Task: estimate the r2SCAN+D3(BJ) result for a 2D form of Pt2Sn3S10 (C2/m) (number of layers: 2).
Answer: cleaving energy 0.33 J/m²

Q: What does HSE06 hybrid DFT give for Ba2SO5 (C2)?
A: The formation energy is -1.68 eV per atom.

Q: What does DFT (PBEsol) give for PtIrYSi2 (P4/nmm) (remark: without LO-TO splitting)?
A: The maximum zone-center phonon frequency (no LO-TO splitting) is 462 1/cm.

Task: estimate the HSE06 hybrid DFT result for a RbCl2(100) slab (I4/mmm) (9.0-Å-thick slab).
Answer: ionisation energy 6.71 eV

Q: What does r2SCAN meta-GGA give for Mo3VGe5Si3 (Pm)?
A: The cell parameter a is 6.249 Å, the unit-cell edge length b is 3.365 Å and the lattice parameter c is 8.525 Å.

Q: What does DFT (PBEsol) give for AlPtLu (Pnma)?
A: The formation energy is -1.15 eV per atom.

Task: estimate the DFT (PBEsol) result for V(Hg) (q = 0) (site 3 of 7) in Hg7CdS4Se4 (Pm) (relative to the pure elements, supercell of 32 atoms).
Answer: defect formation energy 2.13 eV

Task: estimate the r2SCAN meta-GGA result for the (001) surface of Pt5Ni4 (C2/m) (7.6 Å film).
Answer: density of electronic states g(E) within roughly 0.2 eV on either side of the Fermi level 1.017 states/eV per atom, degree of spin polarisation around E_F -43.88 % and maximum local spin moment 1.048 μ_B

Q: What does DFT-LDA give for MoMgCa2O6 (Fm-3m)?
A: The average volume per atom is 11.4 Å^3/atom.

Q: What does optB88-vdW give for V(Al) (q = 0) in AlTi2C (R3m) (relative to the pure elements, supercell of 64 atoms) (remark: doubtful: it includes the strain energy of another functional's geometry)?
A: The defect formation energy is 2.67 eV.

Task: estimate the DFT (PBEsol) result for CsTl2NbTe4 (I-42m) (remark: without LO-TO splitting).
Answer: maximum zone-center phonon frequency (no LO-TO splitting) 264 1/cm

Task: estimate the HISS result for Rh9BiP5 (P2) (far pair) (remark: doubtful: it includes the strain energy of another functional's geometry).
Answer: pair interaction energy E_int (negative values indicate attraction) 0.303 eV

Task: estimate the MACE-MPA-0 (machine-learned potential) result for UPAs (P4/nmm).
Answer: average volume per atom 19.6 Å^3/atom

Q: What does MACE-MPA-0 (machine-learned potential) give for AlCuMg2 (P4mm)?
A: The polycrystalline shear modulus in the Voigt-Reuss-Hill approximation is 25.68 GPa, the E_VRH is 66.55 GPa, the elastic stiffness c11 is 82.44 GPa, the elastic stiffness c12 is 35.13 GPa, the elastic stiffness c13 is 44.89 GPa and the elastic stiffness c33 is 74.40 GPa.

Q: What does optPBE-vdW give for C(i) (q = 0) in GaZn3Ca2Ge4 (P-4m2) (relative to the pure elements, supercell of 30 atoms) (remark: doubtful: it includes the strain energy of another functional's geometry)?
A: The defect formation energy is 2.67 eV.

Q: What does r2SCAN meta-GGA give for Nb(Si) in zinc-blende SiGe (1 of 27 replaced) (remark: doubtful)?
A: The energy of substitution is 2.75 eV.

Q: What does HISS give for BeLiN (P2_1/c)?
A: The computed direct band gap is 4.849 eV.

Task: estimate the r2SCAN+rVV10 result for V(Ga) (q = 0) in AlGaZn3N4 (Cc) (relative to the pure elements, supercell of 36 atoms).
Answer: defect formation energy 6.43 eV

Task: estimate the DFT (PBEsol) result for the (100) surface of LaCo2Ga5 (Immm) (4.0 Å film).
Answer: WF 3.90 eV

Task: estimate the PBEsol+DMFT result for Co(Ti) in B11 AuTi (P4/nmm) (1 of 16 replaced).
Answer: maximum long-time d-shell magnetic moment in the paramagnetic phase 0.901 μ_B and max. d-shell μ_inst 1.668 μ_B

Q: What does SCAN give for Li3VS3Se (R3m)?
A: The CBM effective mass is 2.21 m_e.

Q: What does HSE06 hybrid DFT give for an AlNiP(110) slab (F-43m) (11.5-Å-thick slab)?
A: The density of electronic states g(E) within roughly 0.2 eV on either side of the Fermi level is 0.119 states/eV per atom.

Task: estimate the DFT (PBEsol) result for a BiInAu(11-20) slab (P3m1) (7.0-Å-thick slab).
Answer: average nearest-neighbor distance 2.839 Å, slab thickness between the outermost nuclei 4.936 Å and minimum atomic pair distance r_min 2.757 Å

Task: estimate the HSEsol result for a Nb2ZrC2(100) slab (Immm) (8.1-Å-thick slab).
Answer: density of electronic states g(E) within roughly 0.2 eV on either side of the Fermi level 0.423 states/eV per atom